First-principles data

## In-substituted wurtzite GaN (8.33% cation-site substitution), (0001) layer biaxially strained by -3%, one Ga44In4N48 quasirandom cell, no configurational averaging
r2SCAN+rVV10 results
remark: not checked against measurements
electromechanical coupling factor kt²: 0.7 %